First-principles data

* rhombohedral Al$_{3}$Co$_{2}$Fe$_{3}$ [R3m, rhombohedral]: BEEF-vdW mean density of states in a window of roughly ±0.2 eV centred on E$_{F}$ 0.672 states/eV per atom, spin polarization ratio near the Fermi energy 19.86 %, maximum site-projected spin moment 2.457 μ_B